Calculated properties

BiScInN3 (I4mm) by PET-MAD-S 1.6 (machine-learned potential) → G_H 69.58 GPa, polycrystalline Young's modulus (Hill) 176.0 GPa, elastic constant C11 319.1 GPa, elastic constant C12 77.04 GPa, elastic constant C13 107.0 GPa, elastic constant C33 102.7 GPa